Computed values

According to r²SCAN, Mg2Pd5GeSi2 in P4/mbm, tetragonal has a Ge quadrupolar coupling constant C_Q (absolute value) of 5.36 MHz, a highest zero-field quadrupole resonance frequency of the Ge nuclei of 0.893 MHz, a principal EFG component V_zz at the Si site of -1.19 ×10²¹ V/m² and an EFG asymmetry parameter η at the Si site of 0.09. According to r²SCAN, LiHgPuO5 in C2/c has a ΔE to next VB (same spin) of 0.02 eV. According to r²SCAN, La2Ag5Al5 in Pmmm, orthorhombic has an imaginary dielectric function ε_2 (interband only) at 0.5 eV of 34, an imaginary dielectric function ε_2 (interband only) at 0.75 eV of 18, an imaginary dielectric function ε_2 (interband only) at 1 eV of 16, an imaginary dielectric function ε_2 (interband only) at 1.25 eV of 19, an imaginary dielectric function ε_2 (interband only) at 1.5 eV of 25 and an imaginary dielectric function ε_2 (interband only) at 2 eV of 23. According to r²SCAN, RuP3 in P-1, triclinic has a stiffness matrix element C11 of 343 GPa, a stiffness matrix element C12 of 87.4 GPa, a stiffness matrix element C13 of 57.5 GPa, a stiffness matrix element C22 of 347 GPa, a stiffness matrix element C23 of 81.4 GPa and a stiffness matrix element C33 of 389 GPa. At the r²SCAN+rVV10 level, Nb2PdSe4S2 in C2/m, monoclinic shows a mean Pd Bader volume of 18.4 Å^3, a mean Nb Bader volume of 12.4 Å^3, a mean Se Bader volume of 25.5 Å^3 and a mean S Bader volume of 23.9 Å^3. At the r²SCAN level, Nb3Co4Ga2 in P-3m1, trigonal shows a gallium 4p occupation number per atom of 2.6 and a band center ε_4p − E_F of occupied Ga states of -3.60 eV. According to r²SCAN+U+rVV10 shifted to the HSE06 gap, Tl2SrVCl6 in R-3, rhombohedral has a direct absorption onset at α = 1 μm⁻¹ of 3.86 eV, a calculated absorption onset energy minus bandgap of 0.33 eV, a direct absorption onset at α = 10 μm⁻¹ of 5.51 eV, an absorption coefficient at 589 nm from direct transitions of 0.00 per μm and a photovoltaic efficiency limit of a 0.5 μm film from direct optical transitions of 0.3 %. At the r²SCAN level, Hf5Zn4Al in P4/mmm shows a principal EFG component V_zz at the Al site of -1.56 ×10²¹ V/m², an EFG asymmetry parameter η at the Al site of 0.00, an Al quadrupolar coupling constant C_Q (absolute value) of 5.52 MHz and a highest zero-field quadrupole resonance frequency of the Al nuclei of 1.66 MHz.